Computed values

compound; symmetry; case; method; surface energy γ [J m-2]
Ir3Si7 (110); Im-3m; terminated by half a layer of Si over IrSi; DFT (r2SCAN); 1.63